Computed values

According to PET-OMat-S (machine-learned potential), monoclinic NiCo₂RuSi₈ (C2/m, no. 12) (+2% equibiaxial strain in (100), other strain components zero) has an energy relative to the unstrained cell of 11.59 meV/atom and a mean in-plane stress, positive in tension of 6.618 GPa.

According to rigid-ion Morse (force field), tetragonal ZrO₂ (P4₂/nmc, no. 137) (under biaxial strain of +1.5% in the (110) plane) (remark: doubtful) has an energy relative to the unstrained cell of 11.19 meV/atom and a mean in-plane stress, positive in tension of 10.57 GPa.

At the CHGNet 0.3.0 (machine-learned potential) level, rhombohedral NiKP₃O₉ (R3, no. 146) (under biaxial strain of +0.75% in the (112̄0) plane) shows an energy relative to the unstrained cell of 0.248 meV/atom and a mean in-plane stress, positive in tension of 0.347 GPa.

At the PET-OMat-S (machine-learned potential) level, FeCo3PtNi3 (P4mm) (-1% uniaxial strain along [001]) shows an energy relative to the unstrained cell of 0.482 meV/atom and a uniaxial stress, positive in tension of -1.338 GPa.

According to DFT (PBE), Cd6Hg2MgZnTe10 (Pm) (+2% biaxial strain in the (001) plane, other dimensions held) has an energy relative to the unstrained cell of 6.476 meV/atom and a mean in-plane stress, positive in tension of 1.514 GPa.

According to MACE-MPA-0 (machine-learned potential), orthorhombic Zn₂Be (Amm2, no. 38) (under biaxial strain of +1% in the (100) plane) has an energy relative to the unstrained cell of 0.917 meV/atom and a mean in-plane stress, positive in tension of 1.170 GPa.

At the DFT (PBEsol) level, monoclinic In₄NPAs₂ (Cm, no. 8) (under biaxial strain of +0.8% in the (001) plane) shows an energy relative to the unstrained cell of 0.830 meV/atom and a mean in-plane stress, positive in tension of 0.736 GPa.

At the PET-OMat-S+D3(BJ) (machine-learned potential) level, rhombohedral ordered AlAs₀.₅Sb₀.₅ (R3m, no. 160) (+1% equibiaxial strain in (0001), other strain components zero) shows an energy relative to the unstrained cell of 2.357 meV/atom and a mean in-plane stress, positive in tension of 1.434 GPa.

At the PET-MAD-S 1.6+D3(BJ) (machine-learned potential) level, a two-dimensional crystal of Sn₂PbBaF₈ (biaxial in-plane strain ε = -1.5%) shows an energy relative to the unstrained cell of 2.535 meV/atom and a mean in-plane stress, positive in tension of -1.006 N/m.

At the DFT (PBE) level, Ga3AlN4 (P-43m) (+3% biaxial strain in the (110) plane) shows an energy relative to the unstrained cell of 24.99 meV/atom and a mean in-plane stress, positive in tension of 11.01 GPa.

According to DFT (PBE), a two-dimensional crystal of SbVC₂ (biaxial in-plane strain ε = -1.2%) has an energy relative to the unstrained cell of 5.129 meV/atom and a mean in-plane stress, positive in tension of -2.771 N/m.

According to rigid-ion Morse (force field), tetragonal SnZrSr₂O₆ (I4/m, no. 87) (under biaxial strain of -0.75% in the (001) plane) has an energy relative to the unstrained cell of 1.463 meV/atom and a mean in-plane stress, positive in tension of -2.295 GPa.